Computed values

monoclinic zirconium oxide (P2$_{1}$/c), pair made of Al incorporated on the Zr sublattice and C incorporated on the O sublattice (Al$_{Zr}$–C$_{O}$), minimum-energy configuration at every charge state; HSE06 hybrid DFT (remark: not checked against measurements); transition level above valence band (+3/+2): 3.12 eV; pressure coefficient of the transition level's height above the valence band (+3/+2): -18 meV/GPa; pressure coefficient of the transition level's depth below the conduction band (+3/+2): 14 meV/GPa
orthorhombic lead zirconium oxide, Pt interstitial (Pt$_{i}$); r2SCAN with HSE06 band edges (remark: a lower state may be missing; spin-orbit coupling matters here, and is left out; less sure for a partly filled d or f shell; a charge may not be stable; the host's gap is unsure); transition level above valence band (+4/+3): 0.95 eV; transition level below conduction band (+4/+3): 2.91 eV; transition level above valence band (+3/+2): 1.10 eV; transition level below conduction band (+3/+2): 2.76 eV
HfO2 (Pca21), Co on Hf's site; HSE06 hybrid DFT (remark: less sure for a partly filled d or f shell; the host's gap may be too narrow; this method missed its lab check); transition level above valence band (+2/-1): 0.95 eV; transition level below conduction band (+2/-1): 5.14 eV; transition level above valence band (-1/-2): 2.03 eV; transition level below conduction band (-1/-2): 4.06 eV; transition level above valence band (-2/-3): 5.72 eV; transition level below conduction band (-2/-3): 0.38 eV
(C_S)_2 complex on adjacent sites across the thickness of a free-standing 2H-MoS$_{2}$ single layer; r2SCAN+rVV10 + spin-orbit coupling (remark: such values missed their lab check); transition level above valence band (+1/0): -0.26 eV; transition level below conduction band (+1/0): 1.99 eV; transition level relative to the vacuum level (+1/0): -6.38 eV; transition level above valence band (0/-1): 0.89 eV; transition level below conduction band (0/-1): 0.84 eV; transition level relative to the vacuum level (0/-1): -5.23 eV
tetragonal InAlP$_{2}$ (P$\bar{4}$m2), Mo incorporated on the Al sublattice (Mo$_{Al}$); r2SCAN with HSE06 band edges (remark: less sure for a partly filled d or f shell); transition level above valence band (+1/0): 1.24 eV; transition level below conduction band (+1/0): 1.02 eV; transition level above valence band (0/-1): 1.72 eV; transition level below conduction band (0/-1): 0.55 eV
hafnium zirconate (HfZrO$_{4}$) (Cmmm), Pd incorporated on the Zr sublattice (Pd$_{Zr}$); DD-RSH-CAM (remark: less sure for a partly filled d or f shell; a charge may not be stable); transition level above valence band (0/-1): 2.66 eV; transition level below conduction band (0/-1): 3.86 eV; transition level above valence band (-1/-2): 2.73 eV; transition level below conduction band (-1/-2): 3.79 eV
cadmium(II) telluride (CdTe), Bi incorporated on the Cd sublattice (Bi$_{Cd}$); r2SCAN+rVV10 with HSE06 band edges + a polaron self-interaction correction (remark: spin-orbit coupling matters here, and is left out); transition level above valence band (+1/0): 1.35 eV; transition level below conduction band (+1/0): 0.22 eV; vs experiment: CdTe (F-43m): defect level above the valence band 0.71 eV (single crystal, for Bi, donor, Cd site), defect level above the valence band 0.71 eV (single crystal, for Bi, donor, Bi on Cd site)
gallium mononitride (GaN), pair made of In incorporated on the Ga sublattice and the Ga vacancy (In$_{Ga}$–V$_{Ga}$), spin state with total moment 2 μB for defect charge +1 and 3 μB for defect charge 0; r2SCAN meta-GGA (remark: the same atoms are lower as another defect; may be a broken-symmetry spin state; the spin is unsure; this method missed its lab check); transition level above valence band (+1/0): 0.02 eV; transition level below conduction band (+1/0): 2.34 eV
cubic yttrium(III) oxide (Ia$\bar{3}$), Y vacancy (V$_{Y}$), yttrium site having 6 oxygen neighbours, mean distance 2.28 Å, excess of spin-up over spin-down worth 2 μB at charge +1 and 1 μB at charge 0; r2SCAN meta-GGA (remark: this method missed its lab check); transition level above valence band (+1/0): 0.30 eV; transition level below conduction band (+1/0): 4.37 eV
cubic La2O3 (Ia-3), interstitial N; HSE06 hybrid DFT (remark: a lower state may be missing; r2SCAN misplaces the host's 4f levels; the host's gap may be too narrow; this method missed its lab check); transition level above valence band (-1/-3): 3.16 eV; transition level below conduction band (-1/-3): 1.78 eV
germanium (Ge), pair made of In on a lattice site and the vacancy (In$_{Ge}$–V$_{Ge}$), minimum-energy configuration at every charge state; r2SCAN meta-GGA (remark: the spin is unsure); transition level above valence band (0/-1): 0.07 eV; pressure coefficient of the transition level's height above the valence band (0/-1): 1 meV/GPa; pressure coefficient of the transition level's depth below the conduction band (0/-1): 46 meV/GPa
single In adatom on a freestanding 1T-PtS$_{2}$ monolayer; rev-vdW-DF2 (remark: depends on the cell's size; such values missed their lab check); transition level above valence band (0/-1): 2.08 eV; transition level below conduction band (0/-1): -0.32 eV; transition level relative to the vacuum level (0/-1): -4.48 eV
excess Co atom in non-crystalline Ga$_{2}$O$_{3}$, mean of per-cell minimum-energy sites; r2SCAN+rVV10 on r2SCAN geometries (remark: not checked against measurements; a learned potential made the glass); transition level above valence band (+3/+2): 0.63 eV
elemental silicon (Si), pair made of In on a lattice site and Pt on a lattice site (In$_{Si}$–Pt$_{Si}$), spin state with total moment 0 μB for defect charge +1 and 1 μB for defect charge 0; HSE06 hybrid DFT; transition level above valence band (+1/0): 0.40 eV; transition level below conduction band (+1/0): 0.74 eV
YAG (yttrium aluminium garnet), Ni incorporated on the Y sublattice (Ni$_{Y}$); r2SCAN with HSE06 band edges (remark: less sure for a partly filled d or f shell; the host's gap may be too narrow; this method missed its lab check); transition level above valence band (+1/0): 1.11 eV; transition level below conduction band (+1/0): 5.15 eV; transition level above valence band (0/-1): 1.81 eV; transition level below conduction band (0/-1): 4.44 eV; transition level above valence band (-1/-2): 5.08 eV; transition level below conduction band (-1/-2): 1.17 eV
orthorhombic antimony(III) selenide, Pt incorporated on the Sb sublattice (Pt$_{Sb}$), Wyckoff position 4c, coordinated by 6 Se at an average distance of 2.95 Å; DD-RSH-CAM (remark: spin-orbit coupling matters here, and is left out; less sure for a partly filled d or f shell; a charge may not be stable); transition level above valence band (+3/-1): 0.30 eV; transition level below conduction band (+3/-1): 1.07 eV; transition level above valence band (-1/-3): 1.23 eV; transition level below conduction band (-1/-3): 0.14 eV